Computed values

| Formula | Space group | Theory | Room-temperature resistivity [μΩ-cm] |
|---|---|---|---|
| YIr2Si2 | I4/mmm | PBEsol | 18 |
| K2PdC6Sb2 | P-3m1, #164 | r²SCAN | 22 |
| LaRu2GeSi | I4mm, #107 | PBEsol | 16 |
| MgPtSn | F-43m | r²SCAN | 7 |
| Li2CuSn | F-43m, #216 | r²SCAN | 7 |
| Be2Zn2P3 | I-4m2, #119 | PBEsol | 48 |
| AcSnGe | Cmcm, #63 | PBEsol | 51 |
| Ca2Pd2Al | Immm, #71 | r²SCAN | 13 |